Calculated properties

AlN, Sb-on-N substitution (Sb_N), charge +2, spin 1, about Cs symmetry, nucleus: Al with 4 N at 1.84 to 1.95 Å and 1 Al at 2.58 Å, 4.68 Å from the atom with the most spin, mean of 2 alike; hybrid DFT (HSE06) (remark: the isotropic part lacks core polarization); principal ²⁷Al hyperfine value (smallest in size): 4.24 MHz; principal ²⁷Al hyperfine value (middle in size): 4.44 MHz; principal ²⁷Al hyperfine value (largest in size): 8.15 MHz